TaV2N (tantalum vanadium nitride) (space group C2/m) by LDA → mean density of states in a window of roughly ±0.2 eV centred on EF 0.630 states/eV per atom, mean carrier speed at the Fermi energy 3.070 10⁵ m/s
Ta-Cr-Mn compound TaCr2Mn (space group F-43m) by PBEsol → mean density of states in a window of roughly ±0.2 eV centred on EF 0.675 states/eV per atom, mean carrier speed at the Fermi energy 2.419 10⁵ m/s, polycrystalline shear modulus in the Voigt-Reuss-Hill approximation 110.8 GPa, VRH Young's modulus 291.1 GPa, C11 487.9 GPa, C12 146.7 GPa
Ni-Pt-Fe compound NiPt5Fe2 (space group I4/mmm) by r2SCAN → a-axis lattice constant 5.480 Å, unit cell dimension c 7.556 Å, ρ_calc 16.77 g/cm^3, nearest-neighbor distance averaged over all atoms 2.706 Å
Al-La-Y compound AlLa2Y (space group P4/mmm), cell parameters taken from MgLa2Y by r2SCAN → mean density of states in a window of roughly ±0.2 eV centred on EF 1.444 states/eV per atom, mean carrier speed at the Fermi energy 2.752 10⁵ m/s
TiNbP2 (space group P-3m1) by MACE-MPA-0 (machine-learned potential) → C44 167.8 GPa, ν_VRH 0.250, polycrystalline P-wave velocity 7.691 km s⁻¹, vt (polycrystal) 4.443 km s⁻¹, θD from elastic constants 589.4 K
Cu3AsSe3S (space group R3m) by r2SCAN → wavenumber of the lowest-lying optical phonon at the Brillouin zone centre (negative if imaginary) 64.46 cm⁻¹
Ti2SnO6 (space group P-31m) by WC → volume 10.9 Å^3/atom
Ti6As (titanium arsenide) (space group P-31m) by PBEsol → wavenumber of the lowest-lying optical phonon at the Brillouin zone centre (negative if imaginary) -40.96 cm⁻¹
Ti4PAsBiSb (space group P2/m), +1.5% biaxial strain in the (001) plane by r2SCAN → mean density of states in a window of roughly ±0.2 eV centred on EF 0.620 states/eV per atom, ΔE vs. the undeformed cell 4.224 meV atom⁻¹, mean biaxial stress (tension positive) 2.375 GPa
Ru3LiSi2 (ruthenium lithium silicide) (space group P4/mmm) by PBEsol → wavenumber of the lowest-lying optical phonon at the Brillouin zone centre (negative if imaginary) 69.63 cm⁻¹
AuNiO2 (gold nickel oxide) (space group R-3m) by r2SCAN → a-axis lattice constant 2.955 Å, unit cell dimension c 18.07 Å, ρ_calc 10.48 g/cm^3, nearest-neighbor distance averaged over all atoms 1.984 Å
Ga4AlP4As (space group Imm2) by MACE-MPA-0 (machine-learned potential) → E_f -0.45 eV per atom
NaICl2 (space group C2/c) by PBE0 (remark: without LO-TO splitting) → highest optical phonon frequency at Γ 272 cm⁻¹
TaSiGe (space group P3212) by r2SCAN (remark: without LO-TO splitting) → highest optical phonon frequency at Γ 362 cm⁻¹
ordered Sn0.75Ge0.25O (space group Pm) by r2SCAN+rVV10 → mean distance between the oxygen site and the 3 closest atoms 2.077 Å
yttrium indium oxide (space group P63/mmc), cell parameters taken from LaInO3 by HSE06 → calculated minimum vertical band gap 3.494 eV
Li4Co (space group I4/m) by r2SCAN → net magnetization 0.34 μ_B/atom
beta-NaFeO2-type magnesium silicon nitride, biaxial ε∥ = +1.6%, (001) plane by PBEsol → wavenumber of the lowest-lying optical phonon at the Brillouin zone centre (negative if imaginary) 214.6 cm⁻¹, direction-averaged optical dielectric constant 4.458, isotropically averaged refractive index n(λ → ∞) 2.111
K2SrSiO4 (space group I-42m) by SCAN → volume 16.6 Å^3/atom
BaSrCd4In2Ga2 (space group Amm2) by PET-OMat-S (machine-learned potential) → E_f -0.33 eV per atom
Sc2Co3Ga (space group R-3m), at 10 GPa by CHGNet 0.3.0 (machine-learned potential) → wavenumber of the lowest-lying optical phonon at the Brillouin zone centre (negative if imaginary) 42.40 cm⁻¹
Ti-V-Rh compound TiV2Rh9 (space group P-3m1) by r2SCAN → mean density of states in a window of roughly ±0.4 eV centred on EF 0.661 states/eV per atom, highest Gamma-point phonon wavenumber of the calculated cell 274.1 cm⁻¹, mixing enthalpy with respect to Pm-3m TiRh3 and Pm-3m VRh3 -8.601 meV atom⁻¹
MgZn3Ge4As8 (space group P1) by HSE06 → calculated Eg 1.05 eV
Cu2Bi2O2SSe (space group P4mm) by rVV10 → E_f -0.75 eV per atom
SrAs (strontium arsenide) (space group Immm) by r2SCAN → wavenumber of the lowest-lying optical phonon at the Brillouin zone centre (negative if imaginary) 81.17 cm⁻¹
SrCu2Te2 (strontium copper telluride) (space group I4/mmm) by HSE12s+SOC (remark: without LO-TO splitting) → highest optical phonon frequency at Γ 137 cm⁻¹
BeZn3Te4 (space group R3m), +2.25% shear strain between [1-100] and [0001] by HSE06 → calculated Eg 2.57 eV
In4GaAsP4 (space group R3m) by PBEsol → polycrystalline shear modulus in the Voigt-Reuss-Hill approximation 32.70 GPa, VRH Young's modulus 84.22 GPa, C11 114.6 GPa, C12 43.75 GPa, C13 37.54 GPa, C33 128.4 GPa
Pb2Zn3S2Te3 (space group R3m) by PBEsol → calculated Eg 0.33 eV
Hf-Ti-Nb-Au compound HfTiNbAu (space group P4mm) by r2SCAN → phonon-limited basal-plane resistivity at 300 K 25.79 μΩ·cm, ρc (phonon-limited, 300 K) 39.06 μΩ·cm, total EPC strength λ 0.650, conduction-electron mean free path at 300 K 3.191 nm
Cu2B2S3Se (space group C2), biaxial ε∥ = -2%, (001) plane by r2SCAN → distance from copper to the furthest atom in its first coordination sphere 2.364 Å, strain component in the direction normal to (001) 1.582 %
Cs2KRbAu2P2 (space group Pm), at p = 2 GPa by r2SCAN → volume 30.1 Å^3/atom